First-principles data

crystal & case & functional & remark & lower limit of log10 of the uptake rate on Ru(0001) over that on SiOCH (250 °C) & lower limit of log10 of the uptake rate on Ru(0001) over that on SiOCH (350 °C) & upper limit of log10 of the uptake rate on Ru(0001) over that on SiOCH (250 °C) & upper limit of log10 of the uptake rate on Ru(0001) over that on SiOCH (350 °C) \\
\hline
bare Ru(0001) versus methylated amorphous SiO$_2$ (a model of SiOCH), with 2.8 Si-CH$_3$ and 1.4 OH per nm² & initial uptake of tricarbonyl(2,3-dimethylbutadiene)ruthenium after the inhibitor acetylacetone (enol) (100 Pa; a layer with a one-molecule gap in each cell wherever it stays), 10 Pa precursor partial pressure & transition-state theory on rev-vdW-DF2//r2SCAN+rVV10 (no better than guessing on published processes) & this method missed its lab check on sticking probabilities; first steps on ideal surfaces, not a film's selectivity; one patch of a glass that a learned potential made; the limits are for a further step that takes 1 s or no time; the slab may have a lower form; this approach missed its lab check on selectivity; uptake on Ru(0001) may be too high; uptake on SiOCH may be too low & 12.6 & 11.6 & 15.0 & 14.0 \\